Computed values

- monoclinic ZrO2, Hg-on-Zr substitution (HgZr), M_tot = 0 μ_B at q = 0, M_tot = 1 μ_B at q = -1, metastable state at q = -1: DD-r²SCAN (remark: one charge is never the lowest (negative U); one vibration describes it poorly; the host also self-traps holes; such values missed their lab check) photoluminescence linewidth at 0 K for recombination of a valence-band hole with the defect in charge state -1 0.45 eV
- Rh(211) with adsorbed HCN: optB88-vdW//rev-vdW-DF2 (remark: the same calculation in rev-vdW-DF2 missed its lab check) adsorption energy E_ads (negative = bound) -2.06 eV, formation energy relative to CH4(g), NH3(g) and H2(g) 1.04 eV
- rutile GeO2, germanium–oxygen divacancy (VGe–VO), energetically preferred configuration in each charge state: r2SCAN (remark: the supercell may bias an open shell's anisotropy; not checked against measurements) slope of defect formation energy vs. (001) biaxial tensile strain, charge state -1, Fermi level at VBM -148 meV/%, lowest slope of formation energy vs. tensile strain among defect orientations, uniaxial stress along [100], charge -1, Fermi level at the valence band maximum -39 meV/%, max ∂E_form/∂ε for [100] uniaxial stress, tension positive, maximum taken over orientations, charge state q = -1, εF = VBM -39 meV/%
- alpha-Al2O3 (space group R-3c), Se on O's site, net spin 0 μB at charge +4 and 1 μB at charge +3: HISS (remark: it has rearranged away from the named sites; one charge is never the lowest (negative U); an unsure charge correction; such values missed their lab check) vertical PL energy, conduction band electron captured by the defect at q = +4 3.34 eV, vertical absorption energy for exciting an electron from the defect at charge +3 to the conduction band 7.81 eV, vertical photoluminescence energy for hole capture at charge +3 1.64 eV, vertical optical ionization energy, hole to the valence band, initial charge state +4 6.10 eV
- bare Pt(111), C atom (in C9H9O3Ru; bonded to 3 C and Ru; one of 2 alike) of the adsorbed product of the step Ru(dmbd)(CO)3 → C9H9O3Ru* + H* (Ru(dmbd)(CO)3 dissociates at a C-H bond of one of the diene's methyls; dmbd = 2,3-dimethylbutadiene), coverage 0.94 per nm²: RPBE ΔSCF on r²SCAN+rVV10 geometries (remark: not checked against measurements; the program warned about the relaxation's electronic state; the product may have lower forms) core-level C 1s binding-energy shift (relative to C bonded to 3 C and Ru in gaseous Ru(dmbd)(CO)3, after adding the adsorbate-free surface's work function) -1.05 eV
- beta-Si3N4 (space group P63/m, No. 176), N monovacancy (VN), charge +2, spin 1/2, on the N site with 3 Si at a mean 1.73 Å, about Cs symmetry, nucleus: N with 3 Si at 1.68 to 1.76 Å, 1.68 Å from the atom with the most spin, mean of 2 alike: HSE06 (remark: this charge is never the stable one) ¹⁴N isotropic hyperfine coupling constant 12.9 MHz, dipolar hyperfine coupling T of ¹⁴N (A∥ = A_iso + 2T) 2.19 MHz, e²Qq/h (¹⁴N) -1.95 MHz, η 0.22, Voronoi spin population of the atom 0.044 electrons, local s-channel spin population (PAW-sphere projection) 0.005 electrons
- gadolinium- and titanium-doped Pca2_1 HfO2 with the two dopants on 6.25% and 3.12% of the cation sites respectively and 1.56% of the O sites vacant for charge compensation, σ = 0, Hf29Gd2TiO63 SQS (one configuration), lowest path found for P reversal of 32 f.u., no constraint on the path: r²SCAN+rVV10 (remark: 4f levels left out) volume per cation at the transition state 33.39 Å^3, theoretical band gap (at the transition state) 3.57 eV
- cyclic surface species cyclo[CCCHCHCH] on the mixed aluminum/cobalt-terminated CoAl(110) face: rev-vdW-DF2 q_ads (Bader) -1.59 e, ΔΦ upon adsorption (1 adsorbate per 0.91 nm²) -0.25 eV, highest-frequency harmonic mode of the adsorbate 3132 cm-1